SevenNet-0 (machine-learned potential) predicts that W3Rh2Pt in No. 123 has a lowest Γ-point phonon frequency excluding acoustic modes (imaginary reported as negative) of 16.26 cm-1.
EAM (force field) gives AgPtCu4 in No. 216 a lowest Γ-point phonon frequency excluding acoustic modes (imaginary reported as negative) of 38.12 cm-1.
PET-OMAD-S+D3(BJ) (machine-learned potential) predicts that reidite (ZrSiO4) in No. 88 has a lowest Γ-point phonon frequency excluding acoustic modes (imaginary reported as negative) of 196.8 cm-1.
WC gives Na3TeF in No. 221 (-0.8% equibiaxial strain in (001)) a lowest Γ-point phonon frequency excluding acoustic modes (imaginary reported as negative) of 102.0 cm-1.
GAM gives VPt3 in Pm-3m (-1.5% uniaxial strain along [001]) a lowest Γ-point phonon frequency excluding acoustic modes (imaginary reported as negative) of 125.5 cm-1.
PET-OMat-S (machine-learned potential) predicts that Zr2P2TeSe in No. 44 has a lowest Γ-point phonon frequency excluding acoustic modes (imaginary reported as negative) of 101.3 cm-1.
BEEF-vdW predicts that Sc3FeO in No. 221 has a lowest Γ-point phonon frequency excluding acoustic modes (imaginary reported as negative) of 112.9 cm-1.
PET-MAD-S 1.6 (machine-learned potential) gives Ca4AsS2Cl in No. 139 a lowest Γ-point phonon frequency excluding acoustic modes (imaginary reported as negative) of 101.6 cm-1, an average lattice thermal conductivity at room temperature of 7.583 W/(m K), a κL (⊥ c, 300 K) of 8.830 W/(m K), a phonon thermal conductivity along the c-axis at room temperature of 5.090 W/(m K) and a lattice thermal conductivity (κxx + κyy + κzz)/3 at room temperature with one isotope per element of 7.712 W/(m K).
r²SCAN predicts that NaLiCdO2 in No. 12 (+0.75% equibiaxial strain in (001)) has a lowest Γ-point phonon frequency excluding acoustic modes (imaginary reported as negative) of 50.02 cm-1.
PBEsol gives MnHfO3 in No. 148 (same cell size and shape as MnPtO3) a lowest Γ-point phonon frequency excluding acoustic modes (imaginary reported as negative) of 122.7 cm-1.
MACE-MPA-0 (machine-learned potential) predicts that Sr2AuO2Br in No. 166 has a lowest Γ-point phonon frequency excluding acoustic modes (imaginary reported as negative) of 47.57 cm-1.
HSE06 gives InGa2AlAs4 in Pmm2 (+0.8% biaxial strain in the (100) plane) a lowest Γ-point phonon frequency excluding acoustic modes (imaginary reported as negative) of 58.42 cm-1.
HSE06 gives InBSb2 in No. 115 a lowest Γ-point phonon frequency excluding acoustic modes (imaginary reported as negative) of 28.62 cm-1.
PBEsol predicts that K2AgSbO4 in I-4 (-2% biaxial strain in the (001) plane) has a lowest Γ-point phonon frequency excluding acoustic modes (imaginary reported as negative) of -45.55 cm-1.
rev-vdW-DF2 gives Pd2AuIn in P4/mmm a lowest Γ-point phonon frequency excluding acoustic modes (imaginary reported as negative) of 95.78 cm-1.
r2SCAN+D3(BJ) gives Ti3S2Se4 in No. 156 (+1% equibiaxial strain in (0001)) a lowest Γ-point phonon frequency excluding acoustic modes (imaginary reported as negative) of 26.28 cm-1.
PBEsol gives AlB2-type VB2 in No. 191 (uniaxial [0001] strain of +3%, laterally clamped) a lowest Γ-point phonon frequency excluding acoustic modes (imaginary reported as negative) of 460.8 cm-1.
SG4 gives TaNb2Pd3 in No. 123 a lowest Γ-point phonon frequency excluding acoustic modes (imaginary reported as negative) of 78.46 cm-1.
PET-OMat-S (machine-learned potential) predicts that Ti4Pt3Cu in No. 47 has a lowest Γ-point phonon frequency excluding acoustic modes (imaginary reported as negative) of 49.58 cm-1.
EAM (force field) predicts that TiPt6Pd in No. 123 (-2% equibiaxial strain in (001)) has a lowest Γ-point phonon frequency excluding acoustic modes (imaginary reported as negative) of 65.20 cm-1.
SevenNet-l3i5 (machine-learned potential) predicts that TaMn3Ge2C2 in P3m1 has a lowest Γ-point phonon frequency excluding acoustic modes (imaginary reported as negative) of 59.77 cm-1.
r²SCAN gives PbSi4C5 in No. 156 a lowest Γ-point phonon frequency excluding acoustic modes (imaginary reported as negative) of 82.47 cm-1, an average lattice thermal conductivity at room temperature of 125.7 W/(m K), a κL (⊥ c, 300 K) of 171.3 W/(m K) and a lattice thermal conductivity (κxx + κyy + κzz)/3 at room temperature with one isotope per element of 135.1 W/(m K).
PBEsol gives In4GaBAs6 in No. 21 a lowest Γ-point phonon frequency excluding acoustic modes (imaginary reported as negative) of 46.39 cm-1.
PBEsol predicts that Mg5SSe4 in No. 139 ((001)-plane biaxial strain: +1.5%, cell clamped out of plane) has a lowest Γ-point phonon frequency excluding acoustic modes (imaginary reported as negative) of 63.62 cm-1, a ⟨ε∞⟩ of 6.423, a polarization-averaged long-wavelength refractive index of 2.534 and an extraordinary minus ordinary refractive index of -0.018.
MACE-MPA-0 (machine-learned potential) gives VIr5 in No. 123 a lowest Γ-point phonon frequency excluding acoustic modes (imaginary reported as negative) of 65.63 cm-1.
r2SCAN+D3(BJ) gives CaOF in No. 12 a lowest Γ-point phonon frequency excluding acoustic modes (imaginary reported as negative) of 146.8 cm-1, a ⟨ε∞⟩ of 2.583 and a polarization-averaged long-wavelength refractive index of 1.607.
PBEsol gives WC-type NbN a lowest Γ-point phonon frequency excluding acoustic modes (imaginary reported as negative) of 524.6 cm-1.
r²SCAN predicts that MoCo in No. 123 (+2% equibiaxial strain in (001)) has a lowest Γ-point phonon frequency excluding acoustic modes (imaginary reported as negative) of 169.6 cm-1.
r²SCAN predicts that In4As2PSb in No. 82 (+1% equibiaxial strain in (001)) has a lowest Γ-point phonon frequency excluding acoustic modes (imaginary reported as negative) of 53.19 cm-1.
SevenNet-l3i5 (machine-learned potential) gives LaRhIn2 in Cmcm a lowest Γ-point phonon frequency excluding acoustic modes (imaginary reported as negative) of 54.61 cm-1.
r2SCAN+D3(BJ) gives CuAlCOCl4 in No. 2 (uniaxially strained by -0.5% along [100]) a lowest Γ-point phonon frequency excluding acoustic modes (imaginary reported as negative) of 34.89 cm-1.
r²SCAN gives Ti3C2 in No. 164 a lowest Γ-point phonon frequency excluding acoustic modes (imaginary reported as negative) of 168.9 cm-1.